Relaxed structures from a DFT study of Ni on In's site at the In core of the perfect 60° dislocation in InP (F-43m)

They can include metastable forms and reference structures, such as a clean host or a free molecule. Learned potentials proposed many of the starting structures, and made any amorphous part.

The defect in the dipole's cell (In287NiP288, charge +1, net moment 2 μB), relaxed in r2SCAN:
576
Lattice="19.6787 -20.5315 -0.9592 23.5939 20.5315 0.4259 0 0 16.707" pbc="T T T"
P 25.854 -0.45 -0.286
In 28.21 0.486 -0.29
P 23.956 -3.836 -0.052
In 19.065 -2.971 -0.059
P 16.717 -3.87 0.047
In 26.372 -2.979 -0.038
P 21.722 -7.25 0.126
P 29.088 -7.194 0.143
In 24.13 -6.399 0.096
P 31.567 -3.601 0.09
P 21.501 -17.536 0.208
In 23.958 -16.655 0.198
P 24.131 -14.09 0.223
In 26.577 -13.257 0.231
P 26.641 -10.672 0.195
In 21.782 -9.811 0.2
In 29.075 -9.805 0.223
In 16.916 -6.413 0.208
In 31.515 -6.244 0.195
P 11.44 -0.665 0.231
In 16.792 -16.684 0.267
P 16.946 -14.129 0.333
In 19.341 -13.24 0.26
P 19.382 -10.682 0.259
In 14.635 -9.858 0.388
P 14.565 -7.329 0.392
In 12.072 -3.118 0.43
In 34.154 -2.902 0.401
P 12.252 -10.706 0.529
In 9.825 -6.634 0.636
P 42.1 -0.465 0.588
In 37.366 0.45 0.631
P 34.846 -0.396 0.683
P 7.408 -7.337 0.76
P 9.807 -4.142 0.792
P 37.979 2.956 0.765
In 5.333 -2.939 0.911
In 33.519 4.115 0.887
In 35.872 7.311 0.879
P 33.447 6.607 0.985
P 5.993 -0.444 1.12
In 8.491 0.403 1.115
In 1.285 0.466 1.104
P 31.221 3.101 1.087
In 31.016 10.678 1.102
P 9.197 2.893 1.192
In 28.672 7.338 1.186
P 28.622 9.864 1.209
In 11.782 3.61 1.279
P 11.772 6.251 1.266
P 26.32 6.417 1.312
In 14.19 7.21 1.327
P 14.208 9.822 1.263
P 21.486 9.811 1.344
In 16.644 10.674 1.329
In 23.884 10.688 1.308
P 23.945 13.246 1.341
P 16.721 13.258 1.329
In 26.337 14.144 1.291
In 26.472 3.872 1.382
P 19.12 6.39 1.391
In 21.526 7.25 1.377
In 19.167 14.093 1.366
P 19.386 16.657 1.432
P 26.526 16.696 1.384
In 21.843 17.543 1.435
P 14.925 -0.541 1.516
P 16.866 2.957 1.458
P 24.127 2.956 1.486
In 19.279 3.826 1.486
In 17.287 0.409 1.644
P 22.192 -0.459 1.741
In 24.564 0.425 1.744
P 29.675 -0.319 1.788
P 20.296 -3.846 2.047
In 22.682 -2.987 2.01
P 27.727 -3.759 2.08
In 15.516 -3 2.123
In 30.184 -2.856 2.138
P 25.393 -7.226 2.195
In 20.498 -6.399 2.208
In 27.818 -6.349 2.213
Ni 31.043 1.293 2.224
P 17.918 -17.576 2.344
In 20.339 -16.659 2.3
P 20.519 -14.1 2.342
In 22.936 -13.226 2.311
P 22.997 -10.659 2.29
P 30.277 -10.726 2.324
In 25.42 -9.805 2.275
P 18.117 -7.274 2.295
P 32.729 -7.17 2.31
In 15.799 -13.243 2.432
In 18.192 -9.824 2.351
P 15.81 -10.703 2.47
In 13.372 -6.524 2.495
In 35.196 -6.38 2.452
P 13.244 -4 2.488
P 35.362 -3.799 2.498
In 11.049 -9.923 2.636
In 37.877 -2.997 2.56
In 33.691 0.8 2.634
P 11.015 -7.413 2.708
P 38.482 -0.479 2.696
In 40.955 0.432 2.676
In 6.27 -6.462 2.864
In 8.734 -3.238 2.899
In 36.932 3.91 2.871
P 6.334 -3.924 2.985
P 34.514 3.189 2.996
P 37.002 6.44 2.959
In 32.257 7.365 3.105
P 9.432 -0.759 3.236
P 2.426 -0.429 3.186
In 4.89 0.474 3.214
P 5.466 2.997 3.246
In 29.954 3.99 3.155
P 29.882 6.511 3.247
P 32.217 9.879 3.174
In 7.975 3.8 3.275
P 8.1 6.38 3.284
In 10.563 7.189 3.337
In 13.006 10.741 3.337
In 27.443 10.713 3.307
P 13.141 2.902 3.422
P 15.459 6.384 3.435
In 25.12 7.273 3.402
P 17.864 9.815 3.423
P 25.066 9.823 3.39
In 20.285 10.667 3.434
P 20.361 13.232 3.45
P 27.469 13.251 3.367
In 22.777 14.11 3.439
In 13.686 0.397 3.515
P 27.665 2.999 3.469
In 15.589 3.81 3.518
P 22.74 6.392 3.469
In 17.887 7.242 3.47
P 23 16.667 3.513
In 25.419 17.584 3.488
P 20.529 2.966 3.593
In 22.912 3.839 3.558
In 28.194 0.486 3.734
P 18.559 -0.456 3.774
P 25.84 -0.452 3.845
In 20.939 0.426 3.791
P 11.457 -0.833 3.944
P 23.954 -3.839 4.122
In 19.071 -2.973 4.116
In 26.368 -2.976 4.129
P 16.725 -3.879 4.219
P 21.722 -7.251 4.302
P 29.091 -7.191 4.319
In 24.129 -6.401 4.271
P 31.573 -3.592 4.288
P 21.502 -17.537 4.38
In 16.79 -16.684 4.439
In 23.958 -16.655 4.376
P 24.132 -14.09 4.398
In 26.578 -13.256 4.407
In 19.339 -13.241 4.435
P 19.382 -10.683 4.435
P 26.642 -10.671 4.371
In 21.782 -9.813 4.376
In 29.076 -9.803 4.398
In 16.916 -6.423 4.383
In 31.518 -6.237 4.377
P 16.944 -14.13 4.509
In 14.629 -9.857 4.571
P 14.56 -7.325 4.582
In 12.042 -3.24 4.604
In 34.16 -2.852 4.566
P 12.247 -10.713 4.709
P 42.104 -0.467 4.746
P 34.741 -0.311 4.732
In 37.301 0.458 4.742
In 9.814 -6.653 4.816
P 7.397 -7.345 4.936
P 37.979 2.948 4.942
P 9.754 -4.157 4.976
In 5.351 -2.938 5.102
In 33.432 4.077 5.125
In 35.858 7.302 5.065
P 33.44 6.58 5.182
P 6.049 -0.443 5.295
In 1.288 0.465 5.275
P 31.096 3.158 5.264
In 28.668 7.329 5.344
In 31.011 10.669 5.279
In 8.563 0.397 5.358
P 9.219 2.899 5.365
P 11.774 6.273 5.447
P 14.211 9.828 5.442
P 28.618 9.856 5.379
In 11.799 3.647 5.498
In 26.462 3.869 5.543
P 26.316 6.414 5.487
In 14.198 7.218 5.512
P 21.488 9.811 5.522
In 16.647 10.677 5.506
In 23.886 10.689 5.486
P 23.949 13.247 5.52
P 16.723 13.261 5.499
In 19.17 14.094 5.54
In 26.342 14.147 5.471
P 16.869 2.96 5.638
P 19.122 6.39 5.569
In 21.528 7.25 5.555
P 19.387 16.658 5.6
P 26.54 16.699 5.564
In 21.845 17.541 5.607
P 14.915 -0.539 5.685
P 24.119 2.956 5.659
In 19.283 3.827 5.664
In 17.282 0.411 5.816
P 22.192 -0.46 5.908
P 29.315 -0.435 5.932
In 24.565 0.426 5.89
P 20.294 -3.847 6.224
In 22.68 -2.988 6.185
P 27.685 -3.809 6.256
In 15.505 -3.015 6.278
In 30.125 -2.9 6.314
In 31.385 0.864 6.315
P 25.377 -7.247 6.372
In 20.498 -6.399 6.384
In 27.799 -6.384 6.392
P 17.919 -17.577 6.514
In 20.34 -16.661 6.473
P 20.517 -14.103 6.517
In 22.934 -13.233 6.487
P 22.991 -10.668 6.466
P 30.278 -10.72 6.501
In 18.194 -9.821 6.528
In 25.413 -9.82 6.453
P 18.117 -7.272 6.472
P 32.732 -7.165 6.488
In 15.807 -13.236 6.61
P 15.813 -10.698 6.648
In 35.199 -6.37 6.617
P 35.374 -3.784 6.649
In 13.367 -6.496 6.684
P 13.225 -3.966 6.695
In 37.89 -2.986 6.729
In 11.051 -9.915 6.815
P 38.472 -0.463 6.809
In 40.95 0.433 6.822
P 11.017 -7.405 6.887
In 6.279 -6.449 7.045
In 34.026 0.69 7.015
In 36.945 3.925 7.045
In 8.762 -3.186 7.106
P 37.014 6.45 7.138
P 6.363 -3.91 7.173
P 34.555 3.167 7.18
P 2.442 -0.431 7.349
In 32.256 7.377 7.286
P 9.537 -0.745 7.442
In 4.915 0.466 7.391
P 5.474 2.994 7.417
In 29.915 4.045 7.357
P 29.869 6.553 7.429
P 32.219 9.89 7.353
In 7.984 3.798 7.454
P 8.103 6.38 7.458
In 10.564 7.197 7.524
In 13.007 10.746 7.516
In 27.447 10.716 7.481
P 27.478 13.256 7.545
P 13.152 2.856 7.593
P 27.648 3.001 7.646
P 15.461 6.376 7.614
P 22.742 6.392 7.647
In 17.886 7.239 7.649
In 25.121 7.276 7.579
P 17.865 9.813 7.599
P 25.069 9.826 7.568
In 20.287 10.667 7.612
P 20.362 13.233 7.626
In 22.779 14.11 7.616
In 13.599 0.287 7.682
In 15.575 3.795 7.698
In 22.91 3.837 7.736
P 23.002 16.669 7.686
In 25.422 17.584 7.664
P 20.528 2.965 7.772
P 18.553 -0.454 7.947
P 25.755 -0.48 8.034
In 20.935 0.424 7.96
In 28.069 0.487 7.972
P 23.938 -3.851 8.3
In 19.06 -2.974 8.289
In 26.351 -2.996 8.308
In 24.122 -6.411 8.449
P 16.712 -3.874 8.39
In 23.964 -16.66 8.55
P 26.643 -10.676 8.548
P 21.715 -7.257 8.479
P 29.091 -7.194 8.498
P 31.576 -3.576 8.457
P 21.507 -17.537 8.552
In 16.804 -16.682 8.616
P 24.134 -14.093 8.573
In 26.58 -13.261 8.584
In 19.344 -13.24 8.612
P 19.381 -10.684 8.612
In 21.78 -9.817 8.553
In 29.077 -9.805 8.578
In 16.913 -6.417 8.558
In 31.518 -6.231 8.553
P 11.434 -0.639 8.574
P 16.951 -14.129 8.685
In 14.628 -9.851 8.747
P 14.558 -7.32 8.759
In 12.059 -3.091 8.809
In 34.199 -2.901 8.751
P 12.248 -10.71 8.886
P 42.105 -0.459 8.901
In 9.824 -6.623 8.995
P 35.008 -0.427 9.028
In 37.466 0.435 8.957
P 7.409 -7.33 9.116
P 38 2.955 9.115
P 9.803 -4.132 9.159
In 35.859 7.305 9.241
In 5.344 -2.935 9.281
In 33.448 4.068 9.292
In 1.296 0.463 9.437
P 31.088 3.195 9.439
P 33.443 6.574 9.354
P 6.037 -0.449 9.483
In 8.571 0.388 9.503
P 9.214 2.898 9.545
In 28.66 7.352 9.531
In 31.016 10.684 9.458
P 11.775 6.259 9.62
P 14.211 9.826 9.617
P 28.62 9.876 9.561
In 26.342 14.144 9.649
In 11.797 3.618 9.654
In 26.455 3.873 9.729
P 19.126 6.391 9.747
P 26.315 6.418 9.667
In 14.193 7.213 9.685
In 21.532 7.25 9.735
P 21.49 9.812 9.7
In 16.646 10.68 9.678
In 23.888 10.689 9.665
P 23.948 13.247 9.698
P 16.722 13.266 9.669
In 19.169 14.099 9.713
P 26.535 16.696 9.743
P 16.874 2.961 9.816
P 24.115 2.955 9.842
In 19.286 3.827 9.845
P 19.391 16.664 9.77
In 21.849 17.548 9.78
P 14.941 -0.542 9.862
In 17.292 0.414 10.003
P 22.165 -0.466 10.093
P 29.32 -0.424 10.097
In 24.53 0.423 10.09
P 20.285 -3.849 10.398
P 27.683 -3.808 10.433
In 22.67 -2.992 10.362
In 31.425 0.857 10.35
P 25.377 -7.248 10.549
In 15.51 -3.006 10.467
In 30.123 -2.898 10.483
In 20.354 -16.659 10.648
P 22.992 -10.667 10.643
In 25.414 -9.821 10.629
P 18.113 -7.273 10.647
In 20.493 -6.4 10.561
In 27.799 -6.385 10.569
P 17.939 -17.573 10.69
P 20.523 -14.101 10.694
In 22.939 -13.232 10.663
P 30.277 -10.728 10.678
In 18.193 -9.821 10.704
P 32.73 -7.169 10.663
In 15.809 -13.238 10.784
P 15.813 -10.699 10.821
In 35.202 -6.394 10.802
P 35.388 -3.818 10.845
In 13.366 -6.484 10.859
P 13.229 -3.961 10.867
In 37.902 -2.997 10.91
In 11.052 -9.909 10.99
P 38.568 -0.492 11.031
In 41.012 0.431 11.016
P 11.018 -7.4 11.064
In 6.28 -6.441 11.222
In 34.048 0.674 11.151
In 36.95 3.919 11.216
P 6.369 -3.906 11.348
In 8.768 -3.173 11.274
P 37.016 6.446 11.311
P 34.56 3.156 11.351
P 2.421 -0.425 11.532
In 29.914 4.057 11.539
In 32.261 7.377 11.456
P 32.222 9.89 11.528
P 9.527 -0.732 11.629
In 4.898 0.462 11.565
P 5.468 2.99 11.597
In 7.98 3.791 11.63
P 8.102 6.375 11.637
P 29.87 6.564 11.608
In 10.566 7.186 11.695
P 25.072 9.825 11.748
In 13.005 10.741 11.691
In 27.449 10.716 11.668
P 27.481 13.257 11.726
In 13.564 0.269 11.824
P 13.145 2.847 11.761
P 27.653 3.005 11.825
P 15.458 6.371 11.788
P 22.746 6.392 11.828
In 17.882 7.239 11.823
In 25.126 7.274 11.764
P 17.863 9.816 11.774
In 20.284 10.671 11.787
P 20.358 13.238 11.802
In 22.775 14.116 11.792
In 25.418 17.588 11.841
In 15.566 3.788 11.87
In 22.922 3.838 11.927
P 22.996 16.675 11.865
P 20.537 2.968 11.955
P 18.563 -0.452 12.137
P 25.768 -0.475 12.212
In 20.943 0.426 12.159
In 28.086 0.495 12.153
P 23.938 -3.849 12.476
In 19.065 -2.972 12.47
In 26.351 -2.994 12.487
In 24.122 -6.409 12.625
P 16.721 -3.875 12.573
P 31.578 -3.577 12.627
P 21.504 -17.536 12.736
In 23.961 -16.656 12.727
P 26.643 -10.674 12.725
In 21.781 -9.815 12.729
P 21.715 -7.255 12.655
P 29.092 -7.196 12.673
In 16.915 -6.416 12.737
In 31.519 -6.232 12.727
In 16.815 -16.682 12.788
P 24.133 -14.091 12.752
In 26.579 -13.259 12.759
In 19.347 -13.239 12.788
P 19.382 -10.682 12.789
In 29.078 -9.808 12.753
P 11.416 -0.633 12.775
P 16.955 -14.129 12.859
In 14.63 -9.852 12.92
P 14.561 -7.322 12.929
In 34.202 -2.904 12.928
In 12.064 -3.086 12.975
P 12.25 -10.711 13.06
P 42.103 -0.461 13.118
In 37.477 0.431 13.125
In 9.825 -6.618 13.169
P 35.02 -0.433 13.18
P 7.41 -7.328 13.29
P 9.805 -4.128 13.33
P 38.015 2.951 13.282
In 35.862 7.304 13.412
In 5.345 -2.936 13.454
In 33.45 4.064 13.457
P 33.447 6.571 13.524
In 1.286 0.466 13.628
P 31.09 3.194 13.609
In 31.015 10.688 13.629
P 6.026 -0.448 13.663
In 8.56 0.384 13.688
P 9.209 2.894 13.727
In 28.673 7.336 13.722
P 28.626 9.864 13.745
In 11.793 3.61 13.82
P 11.774 6.253 13.796
P 14.21 9.821 13.793
In 23.885 10.692 13.84
In 26.341 14.147 13.824
In 26.488 3.867 13.928
P 19.121 6.391 13.921
P 26.325 6.412 13.851
In 14.191 7.209 13.858
In 21.527 7.252 13.91
P 21.487 9.814 13.875
In 16.645 10.673 13.859
P 23.946 13.25 13.873
P 16.722 13.257 13.857
In 19.167 14.095 13.896
P 26.535 16.699 13.918
P 14.928 -0.549 14.032
P 16.867 2.958 13.989
P 24.141 2.956 14.03
In 19.278 3.827 14.019
P 19.386 16.66 13.963
In 21.843 17.547 13.962
In 17.276 0.409 14.177
P 22.205 -0.453 14.284
P 29.32 -0.43 14.282
In 24.583 0.427 14.292
In 22.68 -2.985 14.544
In 31.427 0.846 14.502
P 20.294 -3.843 14.579
P 27.685 -3.809 14.608
In 15.511 -3.004 14.643
P 25.376 -7.246 14.725
In 20.498 -6.395 14.739
In 27.799 -6.385 14.743
In 30.126 -2.902 14.654
In 20.342 -16.661 14.831
In 22.935 -13.232 14.841
P 22.991 -10.667 14.82
In 25.413 -9.82 14.805
P 18.117 -7.268 14.827
P 32.731 -7.172 14.837
P 17.922 -17.574 14.878
P 20.518 -14.103 14.873
P 30.277 -10.728 14.856
In 18.196 -9.817 14.882
In 15.813 -13.237 14.958
P 15.817 -10.699 14.995
In 13.368 -6.494 15.028
In 35.199 -6.388 14.984
P 13.234 -3.973 15.031
P 35.376 -3.808 15.037
In 37.888 -2.992 15.096
In 11.054 -9.912 15.163
P 11.019 -7.403 15.236
In 40.969 0.432 15.216
P 38.5 -0.475 15.25
In 34.033 0.668 15.276
In 6.281 -6.446 15.397
In 8.77 -3.179 15.445
In 36.966 3.923 15.378
P 6.37 -3.909 15.522
P 34.584 3.146 15.502
P 37.02 6.449 15.483
In 32.262 7.389 15.617
P 2.412 -0.428 15.715
In 4.875 0.47 15.73
P 32.22 9.897 15.7
P 9.546 -0.74 15.825
P 5.464 2.993 15.775
In 7.974 3.801 15.801
In 29.964 4.019 15.75
P 8.1 6.381 15.815
P 29.889 6.533 15.8
In 27.447 10.718 15.841
P 13.143 2.847 15.936
In 10.565 7.186 15.869
In 25.122 7.277 15.937
P 25.069 9.827 15.921
In 13.005 10.739 15.865
P 27.479 13.258 15.9
In 13.581 0.28 16.004
P 27.695 2.985 16.027
In 15.566 3.789 16.044
P 15.455 6.371 15.964
P 22.743 6.394 16
In 17.88 7.236 16
P 17.861 9.811 15.953
In 20.282 10.667 15.964
P 20.358 13.233 15.981
In 22.773 14.112 15.969
P 22.992 16.67 16.044
In 25.41 17.586 16.014
P 20.531 2.968 16.125
In 22.915 3.839 16.096
P 18.559 -0.453 16.305
In 20.94 0.427 16.328
